We ran r²SCAN+U on GaCrVO6 (No. 102) and found that its hole mass (in the ab plane) is 1.3 m_e and its hole mass (along c) is 3.7 m_e.